According to PBEsol ΔSCF on r²SCAN+rVV10 geometries, a surface Hf atom (bonded to 6 O, and to O of the adsorbate; 1.3 Å below the adsorbate-free surface's top heavy atom; one of 2 alike) beside intact adsorbed acetic acid on clean (-111) face of HfO2 in the monoclinic phase (0.76 nm⁻² coverage) (remark: its lab check passed, but had no case like this; its calibration, in a metal, may not carry over; at best metastable, as a reacted form is lower; less sure for a transition metal in a compound) has a Hf 4f7/2 core-electron binding energy (CEBE) from the adsorbate-free substrate's vacuum level on a scale anchored to one measured line of 21.27 eV.